Simulation summary

Within RPBE, Ge at the Σ5 (001) twist grain boundary in fcc Rh (one solute atom per 0.72 nm²) (remark: only its sign in r2SCAN was checked against measurements) is found to have a Rice-Wang change in cleavage work per impurity atom (negative when embrittling), impurity left in place on cleavage of -0.37 eV.